Calculated properties

Task: estimate the DFT-PBEsol result for polar orthorhombic (Pca21) ZrO2 with Sr on 3.12% of the cation sites, compensating vacancies on 1.56% of the O sites and uncompensated vacancies on 3.12% of the O sites (stress-free, one quasi-random Zr31SrO61 cell) (remark: not checked against measurements).
Answer: Hill bulk modulus, B$_{H}$ 193 GPa and shear modulus (Voigt–Reuss–Hill average) 91 GPa

Q: What does r2SCAN+rVV10 give for (Y,Gd):ZrO$_{2}$, tetragonal P42/nmc, 3.12% Y plus 3.12% Gd cation-site substitution with compensating vacancies on 1.56% of O sites (zero stress, one Zr$_{30}$YGdO$_{63}$ special quasirandom structure (SQS)) (remark: not checked against measurements)?
A: The Hill bulk modulus, B$_{H}$ is 193 GPa and the shear modulus (Voigt–Reuss–Hill average) is 77 GPa.

Q: What does r2SCAN+rVV10 give for monoclinic (P21/c) Hf$_{0.5}$Zr$_{0.5}$O$_{2}$ with Sc on 3.12% of cation sites and F on 1.56% of anion sites (zero stress, one Zr$_{16}$Hf$_{15}$ScO$_{63}$F special quasirandom structure (SQS)) (remark: not checked against measurements)?
A: The Hill bulk modulus, B$_{H}$ is 182 GPa and the shear modulus (Voigt–Reuss–Hill average) is 97 GPa.

Task: estimate the DFT-r2SCAN result for polar orthorhombic (Pca21) Hf$_{0.5}$Zr$_{0.5}$O$_{2}$ with Ba on 6.25% of the cation sites and W on 6.25% of the cation sites (zero stress, one Hf$_{14}$Zr$_{14}$Ba$_{2}$W$_{2}$O$_{64}$ special quasirandom structure (SQS)) (remark: not checked against measurements; uncertain, as one strain is very soft).
Answer: Hill bulk modulus, B$_{H}$ 142 GPa and shear modulus (Voigt–Reuss–Hill average) 75 GPa

Q: What does r2SCAN+rVV10 give for monoclinic (P21/c) HfO2 with Ba on 3.12% of the cation sites and W on 3.12% of the cation sites (stress-free, one quasi-random Hf30BaWO64 cell) (remark: not checked against measurements)?
A: The Hill bulk modulus, B$_{H}$ is 168 GPa and the shear modulus (Voigt–Reuss–Hill average) is 98 GPa.

Task: estimate the DFT-PBEsol result for polar o-Hf$_{0.75}$Zr$_{0.25}$O$_{2}$ with 12.5% of the cations replaced by Y and 3.12% of the O sites left vacant as compensation (zero stress, one Hf$_{21}$Zr$_{7}$Y$_{4}$O$_{62}$ special quasirandom structure (SQS)) (remark: not checked against measurements).
Answer: Hill bulk modulus, B$_{H}$ 203 GPa and shear modulus (Voigt–Reuss–Hill average) 87 GPa

Q: What does DFT-HSE06 give for polar orthorhombic (Pca21) HfO$_{2}$ with Al on 3.12% of the cation sites and P on 3.12% of the cation sites (zero stress, one Hf$_{30}$AlPO$_{64}$ special quasirandom structure (SQS)) (remark: not checked against measurements; a more distorted form of the stress-free polar phase is lower)?
A: The Hill bulk modulus, B$_{H}$ is 180 GPa and the shear modulus (Voigt–Reuss–Hill average) is 95 GPa.

Q: What does DFT-r2SCAN give for polar orthorhombic (Pca21) Hf0.5Zr0.5O2 with Sr on 3.12% of the cation sites, compensating vacancies on 1.56% of the O sites and uncompensated vacancies on 3.12% of the O sites (stress-free, one quasi-random Zr16Hf15SrO61 cell) (remark: not checked against measurements)?
A: The Hill bulk modulus, B$_{H}$ is 201 GPa and the shear modulus (Voigt–Reuss–Hill average) is 100 GPa.

Task: estimate the DFT (LDA) result for polar orthorhombic (Pca21) ZrO$_{2}$ with Ca on 6.25% of the cation sites and Ta on 12.5% of the cation sites (zero stress, one Zr$_{26}$Ta$_{4}$Ca$_{2}$O$_{64}$ special quasirandom structure (SQS)) (remark: not checked against measurements).
Answer: Hill bulk modulus, B$_{H}$ 219 GPa and shear modulus (Voigt–Reuss–Hill average) 103 GPa

Task: estimate the DFT-PBEsol result for polar orthorhombic (Pca21) ZrO2 with Eu on 12.5% of the cation sites and compensating vacancies on 3.12% of the O sites (stress-free, one quasi-random Zr28Eu4O62 cell) (remark: not checked against measurements; a more distorted form of the stress-free polar phase is lower).
Answer: Hill bulk modulus, B$_{H}$ 200 GPa and shear modulus (Voigt–Reuss–Hill average) 84 GPa

Q: What does r2SCAN+rVV10 give for polar orthorhombic (Pca21) HfO$_{2}$ with La on 9.38% of the cation sites and V on 9.38% of the cation sites (zero stress, one Hf$_{26}$La$_{3}$V$_{3}$O$_{64}$ special quasirandom structure (SQS)) (remark: not checked against measurements; the polar phase is strongly distorted)?
A: The Hill bulk modulus, B$_{H}$ is 118 GPa and the shear modulus (Voigt–Reuss–Hill average) is 64 GPa.

Task: estimate the r2SCAN+rVV10 result for tetragonal (P42/nmc) Hf$_{0.75}$Zr$_{0.25}$O$_{2}$:Ca with Ca at a cation-site fraction of 3.12% and compensating V_O at an O-site fraction of 1.56% (zero stress, one Hf$_{23}$Zr$_{8}$CaO$_{63}$ special quasirandom structure (SQS)) (remark: not checked against measurements).
Answer: Hill bulk modulus, B$_{H}$ 182 GPa and shear modulus (Voigt–Reuss–Hill average) 62 GPa

Q: What does DFT-HSE06 give for Pca2₁ Hf$_{0.5}$Zr$_{0.5}$O$_{2}$ with 3.12% Sc on cation sites and 1.56% H on anion sites (zero stress, one Zr$_{16}$Hf$_{15}$ScO$_{63}$H special quasirandom structure (SQS)) (remark: not checked against measurements)?
A: The Hill bulk modulus, B$_{H}$ is 213 GPa and the shear modulus (Voigt–Reuss–Hill average) is 112 GPa.

Task: estimate the DFT-HSE06 result for carbon-doped polar orthorhombic ZrO$_{2}$ (space group Pca2_1), C on 3.12% of anion sites, compensating V_O on 3.12% of O sites (no applied stress or strain, modeled with a Zr$_{32}$C$_{2}$O$_{60}$ cell) (remark: not checked against measurements).
Answer: Hill bulk modulus, B$_{H}$ 210 GPa and shear modulus (Voigt–Reuss–Hill average) 97 GPa

Task: estimate the DFT-HSE06 result for polar o-Hf$_{0.25}$Zr$_{0.75}$O$_{2}$ with 12.5% of the cations replaced by Sc and 3.12% of the O sites left vacant as compensation (zero stress, one Zr$_{21}$Hf$_{7}$Sc$_{4}$O$_{62}$ special quasirandom structure (SQS)) (remark: not checked against measurements; the polar phase is strongly distorted).
Answer: Hill bulk modulus, B$_{H}$ 196 GPa and shear modulus (Voigt–Reuss–Hill average) 86 GPa

Q: What does DFT-PBEsol give for Pca2_1 HfO$_{2}$:(Al,Gd) with 6.25% Al and 6.25% Gd on the cation sublattice and 3.12% charge-compensating V_O on the O sublattice (zero stress, one Hf$_{28}$Al$_{2}$Gd$_{2}$O$_{62}$ special quasirandom structure (SQS)) (remark: not checked against measurements; the polar phase is strongly distorted; uncertain, as one strain is very soft)?
A: The Hill bulk modulus, B$_{H}$ is 147 GPa and the shear modulus (Voigt–Reuss–Hill average) is 41 GPa.